{"formula": "Cu2Cr3GeS8", "sg": "R-3m", "case": "(01-12) surface, ending in Cr2S4 over Cu and, on the other side, ending in Cu over CrGeS4", "xc": "r²SCAN", "average surface energy [J m-2]": 0.67, "mean tensile surface stress averaged over in-plane directions [N/m]": 0.4}
{"formula": "rhombohedral AsSi₃Te₄Y₈(0001) surface", "sg": "R3̄m", "case": "outermost layer a half-occupied layer of Te, subsurface 4 Y", "xc": "r²SCAN+rVV10", "average surface energy [J m-2]": 1.18, "mean tensile surface stress averaged over in-plane directions [N/m]": 0.0}
{"formula": "monoclinic B₄LaO₁₂Sc₃(001) surface", "sg": "C2/c", "case": "outermost layer 2 O, subsurface Sc and, on the other side, outermost layer O, subsurface O and B", "xc": "r²SCAN", "average surface energy [J m-2]": 0.92, "occupied surface-state energy relative to the VBM [eV]": 0.71, "mean tensile surface stress averaged over in-plane directions [N/m]": 1.3}
{"formula": "orthorhombic Ca₃Sn₂Sr(011) surface", "sg": "Pmc2₁", "case": "outermost layer CaSn, subsurface Sr and, on the other side, outermost layer SrSn, subsurface Ca", "xc": "r²SCAN", "average surface energy [J m-2]": 0.73, "mean tensile surface stress averaged over in-plane directions [N/m]": -0.1}